{"formula": "rhombohedral CaBiF6", "sg": "R-3", "xc": "r2SCAN", "one-dimensional r.m.s. amplitude of vibration of calcium atoms at 0 K [Å]": 0.052, "one-dimensional r.m.s. amplitude of vibration of bismuth atoms at 0 K [Å]": 0.037, "one-dimensional r.m.s. amplitude of vibration of fluorine atoms at 0 K [Å]": 0.079}
{"formula": "Na3SbO3", "sg": "I-43m", "xc": "r2SCAN", "one-dimensional r.m.s. amplitude of vibration of sodium atoms at 0 K [Å]": 0.063, "one-dimensional r.m.s. amplitude of vibration of antimony atoms at 0 K [Å]": 0.037, "one-dimensional r.m.s. amplitude of vibration of oxygen atoms at 0 K [Å]": 0.062}
{"formula": "BaCaFeN2", "sg": "C2/m", "xc": "r2SCAN", "one-dimensional r.m.s. amplitude of vibration of barium atoms at 0 K [Å]": 0.038, "one-dimensional r.m.s. amplitude of vibration of calcium atoms at 0 K [Å]": 0.050, "one-dimensional r.m.s. amplitude of vibration of iron atoms at 0 K [Å]": 0.043, "one-dimensional r.m.s. amplitude of vibration of nitrogen atoms at 0 K [Å]": 0.062}
{"formula": "BaSn", "sg": "Cmcm", "xc": "r2SCAN", "one-dimensional r.m.s. amplitude of vibration of barium atoms at 0 K [Å]": 0.043, "one-dimensional r.m.s. amplitude of vibration of tin atoms at 0 K [Å]": 0.043}
{"formula": "Rb2CoS2", "sg": "Ibam", "xc": "r2SCAN+rVV10", "one-dimensional r.m.s. amplitude of vibration of rubidium atoms at 0 K [Å]": 0.054, "one-dimensional r.m.s. amplitude of vibration of cobalt atoms at 0 K [Å]": 0.049, "one-dimensional r.m.s. amplitude of vibration of sulfur atoms at 0 K [Å]": 0.059}
{"formula": "tetragonal ZrGeO4", "sg": "I41/a", "xc": "r2SCAN", "one-dimensional r.m.s. amplitude of vibration of zirconium atoms at 0 K [Å]": 0.031, "one-dimensional r.m.s. amplitude of vibration of germanium atoms at 0 K [Å]": 0.033, "one-dimensional r.m.s. amplitude of vibration of oxygen atoms at 0 K [Å]": 0.052}
{"formula": "cubic Mg3Pt2Al", "sg": "Fd-3m", "xc": "r2SCAN", "one-dimensional r.m.s. amplitude of vibration of magnesium atoms at 0 K [Å]": 0.057, "one-dimensional r.m.s. amplitude of vibration of platinum atoms at 0 K [Å]": 0.032, "one-dimensional r.m.s. amplitude of vibration of aluminum atoms at 0 K [Å]": 0.050}
{"formula": "monoclinic Ca2LaNbO6", "sg": "Pc", "xc": "r2SCAN", "one-dimensional r.m.s. amplitude of vibration of calcium atoms at 0 K [Å]": 0.048, "one-dimensional r.m.s. amplitude of vibration of lanthanum atoms at 0 K [Å]": 0.036, "one-dimensional r.m.s. amplitude of vibration of niobium atoms at 0 K [Å]": 0.032, "one-dimensional r.m.s. amplitude of vibration of oxygen atoms at 0 K [Å]": 0.060}